Computed values

Within r2SCAN ΔSCF on r2SCAN+rVV10 geometries, a surface Zr atom (bonded to 6 O; 0.9 Å below the adsorbate-free surface's top heavy atom) beside reacted EtOH (split into C2H5O (on Zr) and H (on O)) on bare monoclinic-phase ZrO₂ (001) substrate (surface coverage 0.93 nm⁻²) (remark: its lab check passed, but had no case like this; the surface is metastable, as it has a lower form; other products may be lower; less sure for a transition metal in a compound) is found to have a ΔEB(Zr 3d5/2) relative to the substrate line of 0.11 eV, an initial-state component of the Zr 3d5/2 binding energy shift with respect to the substrate line of -0.04 eV and a screening component of the substrate-referenced zirconium 3d5/2 binding-energy shift of 0.15 eV.
Within r2SCAN ΔSCF on r2SCAN+rVV10 geometries, a Zr atom (in C8H25N4Zr; bonded to 4 N, and to 2 O of the surface) of reacted Zr(NMe2)4 (turned into C8H25N4Zr (with H from the slab, on O)) on Al₂O₃ (amorphous, 7.2 surface OH per nm²) (surface coverage 0.45 nm⁻²) (remark: not checked against measurements; one small patch, and a learned potential made the glass; the surface is metastable, as it has a lower form; other products may be lower; less sure for a transition metal in a compound) is found to have a Zr 3d5/2 binding energy shift referenced to Zr bonded to 4 N in gas-phase tetrakis(dimethylamido)zirconium of 0.15 eV, an initial-state part of the Zr 3d5/2 shift (relative to Zr bonded to 4 N in gaseous Zr(NMe2)4) of 0.71 eV and a final-state (screening) part of the Zr 3d5/2 shift (relative to Zr bonded to 4 N in gaseous Zr(NMe2)4) of -0.56 eV.
Within r2SCAN ΔSCF on r2SCAN+rVV10 geometries, a Zr atom (bonded to 4 Cl, and to F of the surface) of intact adsorbed ZrCl4 on amorphous SiO₂ bearing 4.1 fluorine atoms per square nanometer (surface coverage 0.69 nm⁻²) (remark: not checked against measurements; one small patch, and a learned potential made the glass; the surface is metastable, as it has a lower form; less sure for a transition metal in a compound) is found to have a Zr 3d5/2 chemical shift referenced to the zirconium atom bonded to 4 Cl in the free ZrCl₄ molecule of -0.66 eV, an initial-state term of ΔEB(Zr 3d5/2) relative to Zr attached to 4 Cl in ZrCl₄ gas of 0.05 eV and a screening contribution to the Zr 3d5/2 binding energy shift with respect to Zr bound to 4 Cl atoms in gaseous ZrCl₄ of -0.71 eV.
A Zr atom (in C9H24N3Zr; bonded to 3 N, and to 2 O of the surface) of the adsorbed product of the step O-H* + Zr(NEtMe)4 → O-Zr(NEtMe)3* + HNEtMe on hexagonal La₂O₃(0001) hydroxylated to 10.0 OH groups/nm² (surface coverage 0.83 nm⁻²) was studied in HSE06 ΔSCF on r2SCAN+rVV10 geometries (remark: not checked against measurements; one of several forms of this termination; the surface is metastable, as it has a lower form; the product may have lower forms; a little less sure, as it converged slowly; less sure for a transition metal in a compound), where its core-level Zr 3d5/2 binding-energy shift (relative to Zr bonded to 4 N in gaseous Zr(NEtMe)4) equals -1.13 eV.
A Zr atom (bonded to 4 Cl, and to O and F of the surface) of intact adsorbed ZrCl4 on fluorinated monoclinic HfO₂(001) with 7.6 × 10¹⁴ bridging F atoms/cm² (surface coverage 0.95 nm⁻²) was studied in r2SCAN ΔSCF on r2SCAN+rVV10 geometries (remark: not checked against measurements; one of several forms of this termination; the surface is metastable, as it has a lower form; less sure for a transition metal in a compound), where its Zr 3d5/2 chemical shift referenced to the zirconium atom bonded to 4 Cl in the free ZrCl₄ molecule equals -1.12 eV, its initial-state term of ΔEB(Zr 3d5/2) relative to Zr attached to 4 Cl in ZrCl₄ gas equals -0.04 eV and its screening contribution to the Zr 3d5/2 binding energy shift with respect to Zr bound to 4 Cl atoms in gaseous ZrCl₄ equals -1.08 eV.
A Zr atom (bonded to 4 Cl, and to N of the surface) of intact adsorbed ZrCl4 on amorphous Si3N4 with 4.3 F and 4.3 NH per nm² (coverage 0.86 per nm²) was studied in PBEsol ΔSCF on r2SCAN+rVV10 geometries (remark: not checked against measurements; one small patch, and a learned potential made the glass; the surface is metastable, as it has a lower form; less sure for a transition metal in a compound), where its Zr 3d5/2 chemical shift referenced to the zirconium atom bonded to 4 Cl in the free ZrCl₄ molecule equals -1.94 eV.
Within PBEsol ΔSCF on r2SCAN+rVV10 geometries, a Zr atom (in Cl3Zr; bonded to 3 Cl, and to 3 O of the surface) of reacted ZrCl4 (split into Cl3Zr (on O) and Cl (with no bond to the surface)) on Si(111), with one OH on each top Si atom (coverage 0.87 per nm²) (remark: not checked against measurements; an idealized termination; other products may be lower; less sure, as electrons probably drifted into a level that the hole pulls down; less sure for a transition metal in a compound) is found to have a Zr 3d5/2 chemical shift referenced to the zirconium atom bonded to 4 Cl in the free ZrCl₄ molecule of -2.46 eV.